DFT results

DFT-r2SCAN gives the (10-11) surface plane of V2S3 in No. 167 (4.6 Å film) (remark: doubtful) a γ_surf of 0.3 J m⁻².